tetragonal FeNiZn2(110) slab (P4/mmm, No. 123), 5.5 Å thick film by PBEsol -> net magnetic moment μ 0.5 μB per atom
trigonal HgSbP(11-20) slab (P3m1, No. 156), 5.8 Å thick film by EV93 -> theoretical minimum direct energy gap 0.827 eV
Rb4Cl3Br (I4/mmm), K substituting for Rb (next to 2 Br and 4 Cl), 1 in 16 by MACE-MPA-0 (machine-learned potential) -> energy of substitution 0.0 eV
hexagonal Ti5Ge3 (P63/mcm, No. 193), Cd_Ge defect, 1/12 substitution by HSE06 -> electronic density of states near the Fermi level (within about 0.4 eV) 0.430 states/eV per atom